Computed values

Task: estimate the PBE result for MoCrO6 (space group Amm2) (+3.6% biaxial strain in the (001) plane).
Answer: calculated lowest direct band-gap energy E_dir 1.914 eV